H2I2Lu2O in R3m by r2SCAN+D3 -> net magnetization 0.00 μB/atom